Within SevenNet-0+D3(BJ) (machine-learned potential), antifluorite magnesium silicide (+2% (111) biaxial strain) is found to have a strain energy of 5.155 meV/atom and a half-trace of the in-plane stress tensor (compression negative) of 1.892 GPa. Si5C3Ge2 (I-4m2) (-1.6% biaxial strain in the (001) plane) was studied in hybrid DFT (HSE06) (remark: doubtful), where its strain energy equals 3.952 meV/atom. Within rVV10, trigonal selenium (P3121) (-1.5% (10-10) biaxial strain) is found to have a strain energy of 2.075 meV/atom and a half-trace of the in-plane stress tensor (compression negative) of -0.823 GPa. Within MACE-MPA-0 (machine-learned potential), fluorite-type PtIn2 (uniaxially strained by +2.25% along [110], zero transverse strain) is found to have a strain energy of 4.149 meV/atom and a uniaxial stress (tension positive) of 2.538 GPa.